Calculated properties

Formula	Case	Functional	Remark	Energy of the heaped or upright form less the flat-lying form [eV]
a 3-atom Rh cluster on bare α-Al2O3(0001)	unreacted with the surface	DFT-PBEsol	the same calculation in r2SCAN+rVV10 missed its lab check; the flat form isn't level	0.04